## the reaction CH2C* → CH2* + C* on Al/Cu-terminated η2-CuAl(001) (axes b < c < a)
optB88-vdW//rev-vdW-DF2 results
remark: the same calculation in rev-vdW-DF2 missed its lab check
forward activation barrier from the adsorbed reactant: 1.99 eV

## gas-phase reaction Cu(acac) + CH3OH → CuH(CH3O)(acac), acac: acetylacetonate
ωB97X-D3(BJ) results
remark: a species has a lower, rearranged form
Hirshfeld charge on Cu in the product: 0.59 e

## layered hexagonal (held flat) AlN with Sr on 8.33% of the cation sites and Ti on 8.33% of the cation sites, stress-free, one quasi-random Al40Sr4Ti4N48 cell
DFT-PBEsol results
remark: not checked against measurements
unit-cell parameter a: 3.390 Å
c: 4.292 Å

## amorphous In-Ga-Zn oxide (In:Ga:Zn = 2:1:3), O atom (bonded to 4 Zn; 2.57 Å from the defect) at interstitial H (charge -1; as a hydroxyl; nearest metals Zn at 2.3 Å, Zn at 2.4 Å, Ga at 2.7 Å, Zn at 2.9 Å and Ga at 3.0 Å)
DFT (r2SCAN) results
remark: not checked against measurements; a learned potential made the glass; it may ionize in a larger cell; metals trap two of the electrons, and in HSE06 such forms are almost never as stable as charge +1; without the cell's charged background, about 0.2 eV higher per unit of positive charge; with the core hole its sign may differ
initial-state contribution to the O 1s binding energy shift from the average over O atoms in the defect-free film: -0.61 eV
initial-state chemical shift of the O 1s XPS binding energy from the same atom's defect-free value: -0.46 eV

## tetragonal PbTiO3 (P4mm), Li on Pb's site
DD-RSH-CAM results
remark: a charge may not be stable; set by a bond between the host's own atoms, which hardly bind the guest; this method missed its lab check
charge-state transition level (+1/-1) referenced to the VBM: 0.01 eV
charge-state transition level (+1/-1) under the CBM: 3.85 eV

## HfN (Fm-3m, no. 225), in shear on (110) along [1-10], other stresses relaxed
DFT (r2SCAN) results
Hf-N bond length (most elongated bond of this type) under a shear strain of 0%: 2.261 Å
Hf-N bond length (most elongated bond of this type) under a shear strain of 1.4%: 2.278 Å
Hf-N bond length (most elongated bond of this type) under a shear strain of 3.5%: 2.304 Å
Hf-N bond length (most elongated bond of this type) under a shear strain of 7%: 2.352 Å

## inward diffusion of O at the Co/Si-terminated CoSi(100) surface, the most weakly bound atom of an adsorbed layer of 10.3 O atoms/nm² (8 per cell), with the others left on the surface, from its most stable site on the surface to that up to 2.15 Å deep
rev-vdW-DF2 results
remark: not checked against measurements; metastable, as a structure with a displaced host atom lies lower; the highest saddle may be that of a move along the surface; the saddle leads to a state with another adatom moved
zero-point-exclusive overall barrier height: 1.47 eV
zero-point energy correction to the barrier: -0.04 eV
attempt frequency ν0 (T = 300 °C): 9.9e+12 s⁻¹

## CaO (bulk) (Fm-3m), etch reaction CaO(s) + 2 HCl(g) + pyridine(g) → CaCl2(py)(g) + H2O(g) (py = pyridine)
RPBE//r2SCAN+rVV10 results
remark: only r2SCAN+rVV10 has a lab check's verdict
overall reaction energy per atom removed: -0.93 eV

## (0001) face of beta-Si3N4 carrying 6.0 NH2 sites and 6.0 NH sites per nm², band of the antisymmetric N-C stretch of CH3 bonded to N (one mode per cell) at the reacting site after the step N-H* + Mo(NtBu)2(NMe2)2 → N-Mo(NtBu)2(NMe2)* + HNMe2, 1.5 nm² cell
DFT-PBEsol results
remark: such values missed their lab check in r2SCAN+rVV10; the product may have lower forms
harm. freq.: 1179 cm^-1

## the reactant complex of the gas-phase protolysis RhCl3 + H2O2 → Rh(OOH)Cl2 + HCl, singlet
ωB97X-D3(BJ) results
Rh–Cl separation for the bond that undergoes scission in the reaction: 2.20 Å
MBO of the Rh–Cl bond that breaks in the reaction: 1.00
H–O separation for the bond that undergoes scission in the reaction: 0.98 Å
MBO of the H–O bond that breaks in the reaction: 0.92
Rh-O internuclear distance for the bond formed in going from reactants to products: 2.15 Å
Rh–O Mayer BO (bond made in the reaction): 0.37

## amorphous In-Ga-Zn oxide (In:Ga:Zn = 3:1:1), O atom (bonded to 3 In and 1 Zn; 2.97 Å from the defect) at an O vacancy (charge 0; the missing O was bonded to 2 In and 1 Ga; nearest metals In at 1.4 Å, Ga at 1.8 Å, In at 2.9 Å, In at 3.3 Å and Zn at 3.5 Å)
LAK on r2SCAN geometries results
remark: such values missed their lab check; a learned potential made the glass; includes a lasting rearrangement of the glass
¹⁷O C_Q: -3.49 MHz

## a-Ga-Zn-O (cation ratio Ga:Zn = 5:1), O atom (bonded to 2 Ga and 1 Zn; 3.44 Å from the defect) at an O vacancy (charge +2; the missing O was bonded to 2 Ga and 1 Zn; nearest metals Ga at 1.6 Å, Ga at 2.4 Å, Zn at 2.8 Å, Ga at 3.4 Å and Ga at 3.6 Å)
LAK on r2SCAN geometries results
remark: such values missed their lab check; a learned potential made the glass
¹⁷O C_Q: 5.61 MHz